First-principles data

hybrid DFT (HSE06) gives orthorhombic Ge2MgSe2Te (space group No. 71) a calculated direct band gap of 1.315 eV and a harmonic average of the effective mass of holes over crystal directions of 0.117 m₀.

r2SCAN+SOC predicts that RbAlF4 (space group P4/mmm) has a ΔE_f of -3.65 eV atom⁻¹.

PBE0-1/3 gives rhombohedral Co4As3PSeS3 (space group No. 146) a C44 of 143.4 GPa, a max. Γ phonon freq. (computed cell) of 441.1 cm⁻¹, a mixing energy relative to Co4P4SeS3 and Co4As4SeS3 in the R3 structure of -1.106 meV/atom, a ν_VRH of 0.148, a longitudinal wave velocity of the polycrystalline aggregate of 6.954 km s⁻¹ and a transverse wave speed c_T in a polycrystalline solid of 4.469 km s⁻¹.

r2SCAN0 predicts that triclinic BeCu2SnSeS3 (space group No. 1) (at 5 GPa) has a calculated direct band gap of 2.752 eV.

DFT-PBEsol gives tetragonal Mn4Pd (space group No. 139) (remark: not the ground state) a ρ of 9.530 g/cm^3, a mean NN distance of 2.453 angstrom, a cell length a of 2.538 angstrom, a unit-cell edge length c of 17.65 angstrom and an average distance from the Mn site to its 14 nearest neighbors of 2.637 angstrom.

PET-MAD-S 1.6 (machine-learned potential) predicts that tetragonal W2CuPt (space group No. 123) (remark: without LO-TO splitting) has a highest-frequency Γ mode without LO–TO splitting of 192 cm⁻¹.

DFT (LDA) predicts that trigonal MgBeZnTe3 (space group No. 156) has a calculated electronic band gap of 1.87 eV.

hybrid DFT (HSE06) gives tetragonal MnNi2Ga (space group No. 123) (constrained to the MnIr2Ga lattice) (remark: without LO-TO splitting) a highest-frequency Γ mode without LO–TO splitting of 227 cm⁻¹.

DFT-PBEsol gives rhombohedral Pd5Sn (space group No. 155) a ΔE_f of -0.36 eV atom⁻¹.

DFT-PBEsol gives LaYO3 (space group P21/m) (remark: without LO-TO splitting) a highest-frequency Γ mode without LO–TO splitting of 596 cm⁻¹.

HSE12s predicts that tetragonal Ag2Zn (space group No. 139) (biaxially strained by +1.2% in the (100) plane) has a lowest zone-centre optic mode frequency (negative when imaginary) of 83.22 cm⁻¹.

PET-OMAD-S (machine-learned potential) predicts that monoclinic In2GaAlP3Sb (space group No. 8) (biaxially strained by +2% in the (001) plane) has a volume of 25.1 Å³ per atom.

HISS gives tetragonal HfNbPd (space group No. 129) a calculated electronic band gap of 0.00 eV.

DFT-PBEsol predicts that hexagonal AgCu2Sn2 (space group No. 187) has a volume of 19.0 Å³ per atom.

DFT (r2SCAN) gives trigonal Si2CGe (space group No. 156) (biaxially strained by +1.6% in the (0001) plane) (remark: doubtful) an electron-phonon resistivity at 300 K of 102.7 μΩ cm.

hybrid DFT (HSE06) gives trigonal ZrTaAlC (space group No. 164) (remark: doubtful: it includes the strain energy of another functional's geometry) an energy relative to the P63mc phase of 39.48 meV/atom.